Au6MnTi (No. 12) / HSEsol / calculated band gap: 0.00 eV
Ga3Ni2Mn (No. 123) / DFT-HSE06 (remark: not the ground state) / formation energy: -0.33 eV/atom
Fe2Y3B2N3 (No. 139), spins ferromagnetic / DFT-PBEsol / density of states within about 0.2 eV of the Fermi level: 0.254 states/eV per atom / spin polarisation near the Fermi level: -31.78 % / largest spin moment on one atom: 1.373 μB
In4BAs3Sb2 (No. 8), on the lattice of Ga4BAs3Sb2 / DFT-PBEsol / density of states within about 0.2 eV of the Fermi level: 0.057 states/eV per atom
SnAu2Sb (No. 227) / PET-OMAD-S (machine-learned potential) / formation energy: -0.04 eV/atom
Pd4VSi5 (No. 156) / MACE-MPA-0 (machine-learned potential) / lowest optical phonon at the zone centre (negative if imaginary): 40.25 cm⁻¹
Cs3RbRhO4 (Cm), +3.6% shear strain between [010] and [100] / DFT (LDA) / net magnetic moment: 0.33 μB/atom
Nb3SbC (No. 63) / PET-OMat-S (machine-learned potential) / shear modulus (Hill average): 64.95 GPa / Young's modulus (Hill average): 171.7 GPa / Poisson's ratio (Hill average): 0.321 / longitudinal speed of sound in a polycrystal: 5.482 km/s / transverse speed of sound in a polycrystal: 2.813 km/s / elastic Debye temperature: 367.0 K
NiFr2H4 (No. 139), at 4.5 GPa / DD-RSH-CAM / calculated band gap: 4.30 eV
AlY2BN4 (No. 187) / DFT-HSE06 / density of states within about 0.2 eV of the Fermi level: 0.379 states/eV per atom
yttrium pentaphosphide (No. 11), +3% uniaxial strain along [100] / M06-2X / calculated band gap: 2.72 eV
IrFe2B3 (No. 155) / DFT (LDA) / calculated band gap: 0.00 eV
Ti5CrN6 (C2/m) / DFT-r2SCAN (remark: not the ground state; doubtful: it includes the strain energy of another functional's geometry) / formation energy: -1.75 eV/atom
PtNiSr3O6 (No. 167) / DFT-HSE06 / largest spin moment on one atom: 1.708 μB
Ga2Al2NAs3 (P-4m2), +2.25% biaxial strain in the (001) plane, other dimensions held / GAM / median energy of the optical transitions: 4.230 eV
C2N4O4S3 (No. 15), -1% biaxial strain in the (001) plane / DFT (LDA) / calculated smallest direct gap: 1.797 eV